DD-RSH-CAM gives an Er dopant on a Mo site in 2H-MoSe2 a nearest-neighbor Er-Se distance (charge state -3) of 2.69 angstrom and a Δr(Er) from the lattice site, q = -3 of 0.01 angstrom.